DFT results

1. Cs3SO4F in P-43m, neutral oxygen monovacancy, cell size N_atoms = 36: r²SCAN mean outward shift of the defect site's first shell of neighbours -0.237 Å, largest shift of a host atom 0.237 Å
2. CaY2ZrAs4 in P2/m, neutral calcium monovacancy, cell size N_atoms = 32: r²SCAN mean outward shift of the defect site's first shell of neighbours -0.048 Å, largest shift of a host atom 0.073 Å
3. W2Ir9Pt in P4/mmm, neutral iridium monovacancy (site 1 of 4), cell size N_atoms = 48: r²SCAN mean outward shift of the defect site's first shell of neighbours -0.005 Å, largest shift of a host atom 0.035 Å
4. Yb2Pd2In in P4/mbm, neutral antisite ytterbium on the indium sublattice, cell size N_atoms = 40: r²SCAN mean outward shift of the defect site's first shell of neighbours 0.033 Å, largest shift of a host atom 0.174 Å
5. Fe15Pd in Pm-3m, neutral iron monovacancy (site 4 of 4), cell size N_atoms = 32: r²SCAN (remark: doubtful: the result may have an error that comes from the set-up or the analysis) mean outward shift of the defect site's first shell of neighbours -0.040 Å
6. HfTaAl4 in F-43m, neutral antisite aluminum on the tantalum sublattice, cell size N_atoms = 24: r²SCAN mean outward shift of the defect site's first shell of neighbours 0.018 Å, largest shift of a host atom 0.022 Å
7. TaNbCN in P6_3mc, neutral nitrogen monovacancy, cell size N_atoms = 32: r²SCAN mean outward shift of the defect site's first shell of neighbours 0.047 Å, largest shift of a host atom 0.060 Å
8. SrGa4O7 in Pmn2_1, neutral gallium monovacancy (site 1 of 2), cell size N_atoms = 48: r²SCAN mean outward shift of the defect site's first shell of neighbours -0.114 Å, largest shift of a host atom 0.951 Å